Formula; Symmetry; Case; Theory; Remark; Lowest principal component of the activation elastic dipole tensor, transition state minus the orientation average of the ground state (positive if the crystal expands) [eV]; Middle eigenvalue of ΔP = P_saddle − ⟨P_ground state⟩, with ⟨ ⟩ the average over orientations (positive for lattice expansion) [eV]; Highest principal value of the activation elastic dipole tensor (saddle point minus orientation-averaged ground state, positive for expansion) [eV]
alpha-quartz GeO2; -; O-vacancy-assisted migration of O-site Cl, path: the lowest for long-range travel along one line, charge +3; r²SCAN; "the pair may not be bound; a rival form or path lies close; depends on the cell's size; not checked against measurements"; -21.7; 0.3; 5.1
hexagonal La2O3; -; interstitial Br (Br_i) diffusion, path: the lowest for long-range travel within one plane, charge +1; PBEsol; not checked against measurements; -10.1; -5.1; 1.3
BN; F-43m; Be migration by the vacancy mechanism, path: the lowest for long-range travel, on B's site, paired with a vacancy of B, charge -4; r²SCAN; "the pair may not be bound; not checked against measurements"; -6.1; -1.6; 14.4